First-principles data

a-HfO$_2$/a-Al$_2$O$_3$ stack, Hf atom (bonded to 8 O at 2.03 to 2.76 Å; 2.3 Å into the amorphous HfO2 from the interface) in a stack by HSE06 (remark: one small model of the interface) -> ground-state intrinsic atomic orbital (IAO) charge on the hafnium atom 1.60 e
undercoordinated Si atom with a dangling bond and bonds to one Ge and two Si near the interface of nitrogen-incorporated SiO$_2$ on Si$_{0.75}$Ge$_{0.25}$(110) constrained in plane to the Si lattice, 0.6 Å into the Si0.75Ge0.25 from interface 1, total charge 0, reaction: Si• + H2 → Si-H + H by HSE06 + transition-state theory with a kT/h prefactor (remark: one path at one site in one model; the released atom ends up bonded, not free; an end point may not be fully relaxed; more than one step, with one saddle converged; this method missed its lab check) -> log10 of the ZPE-corrected forward rate constant in s⁻¹ at 125 °C 2.6, log10 of the ZPE-corrected forward rate constant in s⁻¹ at 400 °C 7.0
bare ruthenium(0001), reaction Ru(EtCp)2 → C14H17Ru* + H* (by C-H scission; Ru(EtCp)2 = bis(ethylcyclopentadienyl)ruthenium) at a full inhibitor layer of hexafluoroacetylacetone (enol) (bound by Hhfac → C5HO2F6* + ½ H2; 2.5 per nm²), 1.57 nm² cell by optB88-vdW//r2SCAN+rVV10 (remark: not checked against measurements; the inhibitors move aside, over an unknown barrier) -> apparent activation energy relative to the separated reactants 0.15 eV, activation barrier from the adsorbed state 1.07 eV, ΔE$_{TS}$, inhibited minus uninhibited surface, each at its best site 1.82 eV, energy change of reaction from isolated reactants to adsorbed products -0.52 eV
wurtzite AlN with Mg on 18.8% of the cation sites and compensating vacancies on 6.25% of the N sites, stress-free, one quasi-random Al39Mg9N45 cell by r2SCAN+rVV10 -> average volume per cation 21.83 Å^3, ratio of lattice constants c/a 1.573, ū (cell-averaged internal parameter) 0.3933